DFT results

subsurface H_i beneath Si/Ti-terminated TiSi(210), axes b < c < a, the most weakly bound atom of an adsorbed layer of 10.3 H atoms/nm² (10 per cell), with the others left on the surface, most stable site 2.15 to 4.3 Å deep | RPBE on rescaled rev-vdW-DF2 geometries (remark: the same calculation in rev-vdW-DF2 missed its lab check on pure metals) | E_rel with respect to H_ads 0.19 eV
hydrogen interstitial in the subsurface region of Rh(100), most favorable subsurface site in the 2.15–4.3 Å depth range for the most weakly adsorbed atom at a coverage of 15.5 H atoms per nm² (9 per supercell), the rest left on the surface | BEEF-vdW on rescaled rev-vdW-DF2 geometries (remark: the same calculation in rev-vdW-DF2 missed its lab check on pure metals) | E_rel with respect to H_ads 0.46 eV